Calculated properties

Compound & Symmetry & System & Functional & Remark & Mean nearest-neighbour distance [Å] & Distance between the top and bottom atomic planes of the slab [Å] & Minimum distance between any two atoms [Å] \\
\hline
CoNiGe$_{2}$ (010) & Pmc2$_{1}$ & thickness t = 5.9 Å & DFT-PBE & - & 2.309 & 4.494 & 2.291 \\
Li$_{2}$VMoO$_{4}$ (010) & C2/m & thickness t = 6.9 Å & DFT-PBEsol & - & 1.951 & 5.730 & 1.893 \\
PtAg$_{3}$Cu$_{4}$ (11-20) & R3m & thickness t = 4.1 Å & DFT-PBEsol & - & 2.536 & 2.911 & 2.319 \\
CrSi2 & I4/mmm & (110) surface, 10.9 Å film & DFT-PBE & doubtful & 2.441 & 8.781 & 2.402 \\
ZnGeCSe (11-20) & R3m & thickness t = 3.5 Å & DFT-PBE & - & 2.023 & 2.635 & 1.839 \\
TiTaSi$_{4}$ (010) & P2$_{1}$/m & thickness t = 3.6 Å & DFT-PBE & - & 2.464 & 2.166 & 2.369 \\
TiAl2 & Cmmm & (010) surface, 12.1 Å film & DFT-PBEsol & - & 2.710 & 10.27 & 2.665 \\
CoNiSi$_{2}$ (100) & P2$_{1}$ & thickness t = 13.4 Å & DFT-PBE & - & 2.285 & 12.53 & 2.214 \\